Computed values

the gas-phase protolysis InCl3 + CH3CH2OH → In(CH3CH2O)Cl2 + HCl by r²SCAN-D4//ωB97X-D3(BJ) => reaction enthalpy at 298 K 72.5 kJ/mol
the gas-phase ligand exchange Mo((CH3)3CN)2Cl2 + Al(CH3)3 → Mo((CH3)3CN)2(CH3)Cl + Al(CH3)2Cl by PW6B95-D3(BJ)//ωB97X-D3(BJ) (remark: not checked against measurements) => reaction enthalpy at 298 K -33.2 kJ/mol
gas-phase ligand exchange between Si(OCH₃)₄ and AlCl₃ to form SiCl(OCH₃)₃ and Al(CH₃O)Cl₂ by CCSD(T)//ωB97X-D3(BJ) (remark: not checked against measurements) => reaction enthalpy at 298 K 27.6 kJ/mol
protonolysis reaction SiCl₂(NH₂)₂(g) + NH₃(g) → SiCl(NH₂)₃(g) + HCl(g) by ωB97M-V//ωB97X-D3(BJ) => reaction enthalpy at 298 K 32.1 kJ/mol, Gibbs energy of reaction at 100 °C and 1 bar 33.4 kJ/mol, Gibbs energy of reaction at 200 °C and 1 bar 33.4 kJ/mol, Gibbs energy of reaction at 300 °C and 1 bar 33.3 kJ/mol, Gibbs energy of reaction at 400 °C and 1 bar 33.0 kJ/mol